First-principles data

RPA@PBEsol//r2SCAN+rVV10 predicts that HCl adsorbate on non-crystalline SiO2 with an areal density of 4.1 OH groups per nm² (non-dissociative adsorption, θ = 0.69 nm⁻²) (remark: not checked against measurements; one small patch, and a learned potential made the glass; the surface is metastable, as it has a lower form) has an adsorbate binding energy Eb (more negative = stronger binding) of -0.31 eV.
r2SCAN + T-matrix and Boltzmann transport gives the point defect H_{C} in cubic diamond (carbon) (neutral, off-center H, 1 unpaired electron, defect concentration 1×10²⁰ cm⁻³) (remark: this method missed its lab check; leaves out scattering by the defect's spin or reorientation) an average phonon-defect scattering rate at 4 THz of 0.56 ns⁻¹, an average phonon-defect scattering rate at 6 THz of 3.0 ns⁻¹, an average phonon-defect scattering rate at 8 THz of 11 ns⁻¹, an average phonon-defect scattering rate at 12 THz of 75 ns⁻¹, an average phonon-defect scattering rate at 16 THz of 170 ns⁻¹ and an average phonon-defect scattering rate at 24 THz of 110 ns⁻¹.
ωB97M-V/SMD//B3LYP-D4 gives the first transition state in the aqueous oxidation of the Si-C bond of Si(OH)3-CH2SiH3 (a cluster model of SiC or SiCO) by peracetic acid (3 further explicit waters, etchant at 1 mol/L, multistep oxidation; at this point: Si-O forms and H transfer) a WBI of the Si–C bond to the leaving group of 0.76, an IAO charge on the central Si atom of 1.81 e, an IAO charge q(C) of the leaving atom of -1.13 e and a Si-O Wiberg bond order (forming bond) of 0.18.
ωB97M-V/SMD//B3LYP-D4 with 12 explicit outer waters plus a DLPNO-CCSD(T) correction found without them gives the ligand substitution [Ga(H2O)6]³⁺ + CO3²⁻ → [Ga(HCO3)(OH)(H2O)4]⁺ + H2O in water (ligand, in any protonation state: carbonate) (remark: the same calculation in ωB97M-V/SMD missed its lab check; the method's mean absolute error on like measurements is 2.3 log units) a log10 of the stability constant at 25 °C of 12.9.